clean Ir(111), surface Ir atom (bonded to 9 Ir, and to Cl of the adsorbate; level with the adsorbate-free surface's top heavy atom; one of 3 alike) beside the adsorbed product of the step HfCl4 → HfCl3* + Cl*, areal coverage of 0.98 per square nanometer by r²SCAN+rVV10 (remark: the product may have lower forms) => lower end of the Ir–Ir bond-length range 2.64 angstrom, maximum Ir–Ir bond length 2.81 angstrom, substrate–adsorbate bond distance d(Ir–Cl) 2.50 angstrom